Simulation summary

SrRh2Ga2 (Fddd), electrons
functional: r2SCAN + spin-orbit coupling
remark: The undoped crystal's own electrons and holes change the coefficient by 10 μV/K or more up to 10¹⁹ per cm³ at 300 K, up to 10²⁰ at 600 K and up to 10²¹ at 900 K, and the second set's often at heavier doping and lower temperature too. Those values hang on the gap, and on giving electrons and holes the same relaxation time. HSE06 gives these bands a gap of 0.05 eV
S (300 K, doping 1e+18 cm⁻³): -92 μV K⁻¹
S (300 K, doping 1e+19 cm⁻³): -192 μV K⁻¹
S (300 K, doping 1e+20 cm⁻³): -186 μV K⁻¹
S (300 K, doping 1e+21 cm⁻³): -89 μV K⁻¹

wurtzite BeS (P63mc), electrons
functional: r2SCAN + spin-orbit coupling
S (300 K, doping 1e+18 cm⁻³): -444 μV K⁻¹
S (300 K, doping 1e+19 cm⁻³): -250 μV K⁻¹
S (300 K, doping 1e+20 cm⁻³): -90 μV K⁻¹
S (300 K, doping 1e+21 cm⁻³): -60 μV K⁻¹

orthorhombic perovskite SrHfO3 (Pnma), electron carriers
functional: r2SCAN + spin-orbit coupling
S (300 K, doping 1e+18 cm⁻³): -499 μV K⁻¹
S (300 K, doping 1e+19 cm⁻³): -306 μV K⁻¹
S (300 K, doping 1e+20 cm⁻³): -140 μV K⁻¹
S (300 K, doping 1e+21 cm⁻³): -48 μV K⁻¹

Ba4Si2Te5Se3 (P1), electrons
functional: r2SCAN + spin-orbit coupling
S (300 K, doping 1e+18 cm⁻³): -535 μV K⁻¹
S (300 K, doping 1e+19 cm⁻³): -338 μV K⁻¹
S (300 K, doping 1e+20 cm⁻³): -153 μV K⁻¹
S (300 K, doping 1e+21 cm⁻³): -32 μV K⁻¹